Calculated properties

At the DFT-r2SCAN level, Sc diffusion by exchange with a vacancy in copper dialuminide (I4/mcm) (occupying the Al lattice site, associated with a missing Al atom) shows a Bader charge of Sc (at the transition state) of 1.44 e, a magnetic moment of Sc (at the transition state) of 0 μB, a relaxation volume (at the transition state) of 1.5 Å³, a shortest Sc-Cu distance (at the transition state) of 2.73 Å and a shortest Sc-Al distance (at the transition state) of 2.88 Å.
According to DFT-r2SCAN, Sc diffusion by exchange with a vacancy in OsAl (Pm-3m) (starting from Sc_Os + V_Os, lowest-energy pair with Sc moved to the Al site) has a Bader charge of Sc (at the transition state) of 1.43 e, a magnetic moment of Sc (at the transition state) of 0 μB, a relaxation volume (at the transition state) of 10.6 Å³, a shortest Sc-Al distance (at the transition state) of 2.71 Å and a shortest Sc-Os distance (at the transition state) of 2.89 Å.
At the DFT-r2SCAN level, Sc diffusion by exchange with a vacancy in ruthenium aluminide (Pm-3m) (starting from Sc_Ru + V_Ru, lowest-energy pair with Sc moved to the Al site) shows a Bader charge of Sc (at the transition state) of 1.42 e, a magnetic moment of Sc (at the transition state) of 0 μB, a relaxation volume (at the transition state) of 11.5 Å³, a shortest Sc-Al distance (at the transition state) of 2.74 Å and a shortest Sc-Ru distance (at the transition state) of 2.85 Å.